Simulation summary

a Ca₉N₂Sn₃(10-10) slab in P-3m1, No. 164 was studied in r²SCAN, where its WF equals 3.3 eV.

Within r2SCAN's bands with HSE06's correction to the gap (with spin-orbit coupling), TlYO2 in R-3m (temperature: 300, carriers: electrons, doping: 19) is found to have a calculated band gap with SOC of 2.20 eV.

Cu₃GaNi₂Zn₄ in P4/mmm, No. 123 was studied in r²SCAN, where its energy above the convex hull of competing phases equals 10 meV atom⁻¹.

CaN₅OTa₃ in P3₁, No. 144 was studied in HSE06, where its ΔEf equals -1.4 eV/atom.

Within isotropic Eliashberg theory in r2SCAN, MoB4 in R-3m (spin-orbit: if heavy) is found to have a superconducting critical temperature Tc from the isotropic Eliashberg equations of 0.0 K.

Within r²SCAN, MnIr3Al2 in P-3m1 is found to have an average volume per atom of 14 Å^3/atom.

AsGeNb₂Si₂ in P4mm, No. 99 was studied in r²SCAN, where its net magnetization equals 0.0 μB per atom.

B₆Sc₂Ta in P6/mmm, No. 191 was studied in r²SCAN, where its mass per unit volume equals 6.49 g/cm^3, its energy above the convex hull of competing phases equals -24 meV atom⁻¹, its cohesive energy equals 6.86 eV/atom and its density of states at the Fermi level equals 0.17 per eV per atom.